Calculated properties

compound; symmetry; case; theory; result
Mg₂HgZn₂Se₅; I4̄m2; -; r²SCAN; "frequency of the lowest Γ-point optical mode (negative values denote imaginary frequencies) 25.83 cm⁻¹; mean clamped-ion dielectric constant 6.064; directionally averaged long-wavelength refractive index 2.462"
V₇Pt; I4/mmm; -; MACE-MPA-0 (machine-learned potential); frequency of the lowest Γ-point optical mode (negative values denote imaginary frequencies) 123.5 cm⁻¹
SiC₂N₄; Pn3̄m; at 3 GPa; r2SCAN+D4; "frequency of the lowest Γ-point optical mode (negative values denote imaginary frequencies) -150.0 cm⁻¹; mean clamped-ion dielectric constant 2.483; directionally averaged long-wavelength refractive index 1.576; birefringence Δn (n_e − n_o) 0.000"
Ti4STe7; P3m1; -; rVV10; frequency of the lowest Γ-point optical mode (negative values denote imaginary frequencies) 11.60 cm⁻¹